Computed values

ordered MgTe₀.₅Se₀.₅ (space group P4̄m2) was studied in r²SCAN+rVV10, where its net magnetization equals 0.00 μB per atom. RhOF (space group Pmn2₁) was studied in r2SCAN meta-GGA, where its shear modulus of elasticity equals 61 GPa and its E-modulus equals 161 GPa. NiZnSrO₃ (space group Pmc2₁) was studied in r²SCAN+U, where its net magnetization equals 0.00 μB per atom. Within r²SCAN+D4, the (011) surface of C26H26O2N10S14 (space group P-1) is found to have an E_surf of 0.11 J/m2.